RPBE run on trigonal AlCo3Fe2 (10-12) surface (P-3m1, no. 164) finished: DFT-RPBE adsorption energy E_ads of H = -0.60 eV, DFT-RPBE adsorption energy E_ads of N = -0.55 eV, RPBE adsorption energy difference E_ads(H) − E_ads(N) = -0.04 eV